Simulation summary

1. Fe4O5 in Cmcm: PBE0 magnetic moment per atom 0.53 μB per atom
2. CoGe3La in I4mm: BLYP magnetic moment per atom 0.00 μB per atom
3. C15 Co2Nb: HSE06 (remark: in its own antiferromagnetic order) magnetic moment per atom 0.00 μB per atom
4. C15 HfZn2 in Fd-3m: HSEsol magnetic moment per atom 0.35 μB per atom
5. SrFe2As2 in I4/mmm: PBE0 (remark: in its own antiferromagnetic order) magnetic moment per atom 0.00 μB per atom
6. RhTi in P4/mmm: MS2 magnetic moment per atom 0.00 μB per atom
7. bcc Fe: optB86b-vdW magnetic moment per atom 2.16 μB per atom [measured: saturation moment per atom = 2.216 μB (α, bcc)]
8. BaCoF4 in Cmc21: revPBE (remark: in its own antiferromagnetic order) magnetic moment per atom 0.00 μB per atom
9. orthorhombic ErFeO3: BLYP (remark: in its own antiferromagnetic order; 4f moments left out) magnetic moment per atom 0.00 μB per atom
10. CeP2S7Tl2 in P21/c: PBE magnetic moment per atom 0.04 μB per atom
11. Fe3Al in Fm-3m: BLYP magnetic moment per atom 1.50 μB per atom [measured: saturation moment per atom = 1.3 μB]
12. Na2Ti2As2O in I4/mmm: HSE06+D3 (remark: in its own antiferromagnetic order) magnetic moment per atom 0.00 μB per atom